First-principles data

Formula	Case	Theory	Remark	Thermodynamic threshold (T = 0 K) [eV]
electron-induced loss of a singly charged iodine cation from gas-phase MoClI leaving neutral MoCl and 2 free electrons	-	ωB97M-V//ωB97X-D3(BJ)	not checked against measurements; includes a large, rough spin-orbit shift	12.89
electron-induced loss of a singly charged chlorine cation from gas-phase RhF2Cl leaving neutral RhF2 and 2 free electrons	-	B2GP-PLYP-D3(BJ)//ωB97X-D3(BJ)	not checked against measurements	14.87
the gas-phase dissociative electron attachment e⁻ + Ga(C5Me5)Me → GaMe + C5Me5⁻	-	r²SCAN-D4//ωB97X-D3(BJ)	not checked against measurements	-0.01
gas-phase dissociative ionization e⁻ + YH(vinyl)2 → Y(vinyl)2⁺ + H + 2 e⁻	-	ωB97M-V//ωB97X-D3(BJ)	not checked against measurements	8.46
gas-phase dissociative ionization e⁻ + SiH2(OMe)2 → SiH2(OMe)⁺ + OCH3 + 2 e⁻	-	CCSD(T)//ωB97X-D3(BJ)	not checked against measurements	12.08
gas-phase dissociative electron attachment e⁻ + nOctSH → CH3CH2CH2CH2CH2CH2CH2CHSH + H⁻	parent molecule: 1-octanethiol	CCSD(T)//ωB97X-D3(BJ)	not checked against measurements	3.25
gas-phase dissociative electron attachment e⁻ + Co(CO)2(NO)(NCMe) → Co(CO)2(NCMe)⁻ + NO	NCMe: acetonitrile	r²SCAN-D4//ωB97X-D3(BJ)	not checked against measurements; the double hybrid and the other functionals disagree	1.26
dissociative electron attachment to gas-phase ZnFI yielding ZnF⁻ + I	-	ωB97M-V//ωB97X-D3(BJ)	not checked against measurements	1.22
gas-phase ion-pair formation e⁻ + SiMe2Ph → SiMePh⁺ + CH3⁻ + e⁻	-	r²SCAN-D4//ωB97X-D3(BJ)	not checked against measurements	10.01
the gas-phase dissociative electron attachment e⁻ + MoF5(SH) → MoF4(SH)⁻ + F	-	ωB97M-V//ωB97X-D3(BJ)	not checked against measurements	-0.19
ionizing electron–SiF(NH2)2 collision in the gas phase that yields the SiF(NH2) cation, a neutral NH2 fragment and 2 free electrons	-	r²SCAN-D4//ωB97X-D3(BJ)	not checked against measurements	11.67
gas-phase ion-pair formation e⁻ + GeMe3(OPh) → GeMe3⁺ + OPh⁻ + e⁻	-	r²SCAN-D4//ωB97X-D3(BJ)	not checked against measurements	7.34
electron-induced loss of a singly charged bromine cation from gas-phase LuBr3 leaving neutral LuBr2 and 2 free electrons	-	CCSD(T)//ωB97X-D3(BJ)	not checked against measurements	16.19
the gas-phase dissociative electron attachment e⁻ + Ni(MeCp)(OH) → Ni(OH) + MeCp⁻	-	PBE0-D3(BJ)//ωB97X-D3(BJ)	not checked against measurements	1.87
the gas-phase dissociative electron attachment e⁻ + BrF4 → BrF3⁻ + F	-	CCSD(T)//ωB97X-D3(BJ)	not checked against measurements	-2.15
dissociative electron attachment to gas-phase SiHFBrI yielding I⁻ and SiHFBr	-	ωB97M-V//ωB97X-D3(BJ)	not checked against measurements	0.27
reaction MoO2Cl2(g) + e⁻ → MoOCl2⁺(g) + O(g) + 2e⁻	-	CCSD(T)//ωB97X-D3(BJ)	not checked against measurements; some of this molecule's thresholds have a large triples correction	15.37
gas-phase dissociative ionization e⁻ + SiF2(OiPr) → SiF(OiPr) + F⁺ + 2 e⁻	-	PBE0-D3(BJ)//ωB97X-D3(BJ)	not checked against measurements	21.94
electron-impact ion-pair formation from gas-phase NHCl2 giving NCl2⁺ and H⁻	-	CCSD(T)//ωB97X-D3(BJ)	not checked against measurements	12.65
gas-phase ion-pair formation e⁻ + Al(C5Me5)Me2 → AlMe2⁺ + C5Me5⁻ + e⁻	-	PBE0-D3(BJ)//ωB97X-D3(BJ)	not checked against measurements	8.14
gas-phase dissociative ionization e⁻ + ReO3Me → ReO3⁺ + CH3 + 2 e⁻	-	PBE0-D3(BJ)//ωB97X-D3(BJ)	not checked against measurements	14.08
gas-phase dissociative electron attachment e⁻ + GeMe3(NHMe) → GeMe3⁻ + NHMe	-	ωB97M-V//ωB97X-D3(BJ)	not checked against measurements	2.26
gas-phase ion-pair formation e⁻ + WOCl4(SMe2) → WCl4(SMe2)⁺ + O⁻ + e⁻	-	B2GP-PLYP-D3(BJ)//ωB97X-D3(BJ)	not checked against measurements	12.01
gas-phase dissociative electron attachment e⁻ + HfCl2(NMe2)2 → HfCl2(NMe2) + NMe2⁻	-	PBE0-D3(BJ)//ωB97X-D3(BJ)	not checked against measurements	3.61